Crystal, Case, Method, Remark, Average interatomic distance in the bonds that stretch [Å]
a-SiO2 surface at a coverage of 4.1 OH/nm², "band of the Si-O stretch of OH bonded to Si (the lower in wavenumber of 2 such; one mode per cell) at the reacting site before the step O-H* + O-Si(nPr)Cl2* → (O)2Si(nPr)Cl* + HCl (earlier: Si(nPr)Cl3 binds at O-H and loses Cl as HCl), slab model with a cell area of 1.5 nm²", rev-vdW-DF2, "one small patch, and a learned potential made the glass", 1.643